Calculated properties

TaTi$_{3}$C$_{2}$N$_{2}$ (P$\bar{6}$m2)
functional: SCAN
density of states within about 0.2 eV of the Fermi energy: 0.365 states/eV per atom

Au$_{2}$In (I4/mmm), in the Au$_{2}$Al lattice
functional: DFT-LDA
density of states within about 0.2 eV of the Fermi energy: 0.232 states/eV per atom
average Fermi velocity: 12.42 10⁵ m/s

TaNi$_{3}$ (P6$_{3}$/mmc)
functional: optB88-vdW
density of states within about 0.2 eV of the Fermi energy: 0.512 states/eV per atom

L12 Pt$_{3}$Sn (Pm$\bar{3}$m)
functional: DFT-LDA
density of states within about 0.2 eV of the Fermi energy: 0.303 states/eV per atom
average Fermi velocity: 3.184 10⁵ m/s

MnTlSn (I4mm)
functional: DFT-LDA
density of states within about 0.2 eV of the Fermi energy: 0.771 states/eV per atom
average Fermi velocity: 4.441 10⁵ m/s
spin polarization near the Fermi level: -41.53 %
maximum local spin moment: 3.302 μ_B
single-crystal elastic constant C11: 85.08 GPa
single-crystal elastic constant C12: 45.72 GPa

Sc$_{2}$SeP (R$\bar{3}$m)
functional: AM05
density of states within about 0.2 eV of the Fermi energy: 0.383 states/eV per atom
average Fermi velocity: 5.670 10⁵ m/s

ordered CdSn$_{0.5}$Si$_{0.5}$As$_{2}$ (I$\bar{4}$2m), +2.4% axial strain in the [100] direction
functional: BEEF-vdW
density of states within about 0.2 eV of the Fermi energy: 0.153 states/eV per atom
ΔE vs. the undeformed cell: 1.814 meV per atom
stress along the uniaxial loading direction (positive for tension): 0.947 GPa

alpha-yttrium dicarbide
functional: SOGGA
density of states within about 0.2 eV of the Fermi energy: 0.250 states/eV per atom
average Fermi velocity: 9.491 10⁵ m/s